- amorphous In-Ga-Zn-O (In:Ga:Zn = 1:2:1), O atom (bonded to 2 In, 1 Ga and 1 Zn; 3.71 Å from the defect) at an O vacancy holding one H (charge -1; as H on metal; the missing O was bonded to 1 In and 2 Ga; nearest metals Ga at 1.9 Å, In at 2.5 Å, Ga at 2.7 Å, In at 3.0 Å and In at 3.6 Å): LAK on r2SCAN geometries (remark: such values missed their lab check; a learned potential made the glass; metals trap two of the electrons, and in HSE06 such forms are almost never as stable as charge +1; includes a lasting rearrangement of the glass) oxygen-17 quadrupolar coupling C_Q 2.68 MHz
- wurtzite Al0.67Sc0.33N with In on 8.33% of the cation sites, stress-free, one quasi-random Al28Sc16In4N48 cell, uniform polarization reversal through the layered hexagonal structure: DFT (LDA) (remark: not checked against measurements) ferroelectric switching barrier 68.9 meV per formula unit, reaction energy of polarization switching, E_final − E_initial, without dopant rearrangement 4.2 meV per formula unit, Ps = ΔP/2 along the c axis 110.1 μC cm⁻²